Computed values

According to ωB97M-V/C-PCM//B3LYP-D4, Si–O bond cleavage in SiH(OSiH₃)₂–OSiH₃ (HSQ cluster model) by OH⁻ in aqueous solution (3 added explicit waters, c(etchant) = 1 mol/L, along the associative path) (remark: this method missed its lab check; the change with temperature is unreliable) has a decadic logarithm of the Eyring–Polanyi rate per bond in s⁻¹ at 80 °C with etchant at 1 mol dm⁻³ of 5.5.

According to r2SCAN-D4/SMD//B3LYP-D4, aqueous-phase scission of the germanium–silicon bond in Ge(SiH₃)(OH)₂-SiH₃ (a molecular model for SiGe) by the F⁻ ion (1 further explicit water, etchant at 1 mol/L, associative path) (remark: this method missed its lab check; the change with temperature is unreliable; with so few waters the separated reactants lie too high, so the etchant seems too reactive; ωB97M-V's barriers for Ge and SiGe are far above those from measured etch rates) has a decadic logarithm of the Eyring–Polanyi rate per bond in s⁻¹ at 80 °C with etchant at 1 mol dm⁻³ of -0.1.

At the ωB97M-V/C-PCM//B3LYP-D4 level, the aqueous oxidation of the Si-Si bond of SiH(OH)-SiH2 in the ring SiH(OH)(SiH2)3 (a cluster model of amorphous silicon) by HO2⁻ (3 further explicit waters, etchant at 1 mol/L, multistep oxidation) (remark: this method missed its lab check; the change with temperature is unreliable) shows a decadic logarithm of the Eyring–Polanyi rate per bond in s⁻¹ at 80 °C with etchant at 1 mol dm⁻³ of 9.2.

According to PBE0-D3(BJ)/SMD//B3LYP-D4, the aqueous cleavage of the Ga-O bond of GaF2(H2O)-OGa(OH)2(H2O) (a cluster model of Ga2O3) by HF with H3O⁺ (3 further explicit waters, etchant at 1 mol/L, its parts already together, a path on which the metal first binds the new group) (remark: this method missed its lab check; the change with temperature is unreliable; the metal has fewer neighbors than in many solids, so may react far more easily than its film; the metal may hold too few waters; ωB97M-V's barriers on metals are below measured ones; forms with a further bridge, which can be much lower, were left out) has a log10 of the reaction rate per bond in 1/s from the Eyring equation at 80 °C with the preassociated etchant complex at 1 M of 7.7.